{"formula": "AcPtSi", "sg": "I41md", "xc": "r2SCAN", "mismatch between the occupied Pt d states and those of Cu [eV]": 0.45}
{"formula": "La3Pt5Si", "sg": "P-62m", "xc": "r2SCAN", "mismatch between the occupied Pt d states and those of Cu [eV]": 0.24}